First-principles data

Task: estimate the HSE06 result for Zn2TaNb3N8 (R-3m) (remark: doubtful: it includes the strain energy of another functional's geometry).
Answer: energy of mixing ΔE_mix (reference states: ZnTa2N4 and ZnNb2N4, both in space group Fd-3m) -0.523 meV/atom

Q: What does HSE06 give for ZnTaNbN4 (Imma) (remark: doubtful: it includes the strain energy of another functional's geometry)?
A: The energy of mixing ΔE_mix (reference states: ZnTa2N4 and ZnNb2N4, both in space group Fd-3m) is -0.761 meV/atom.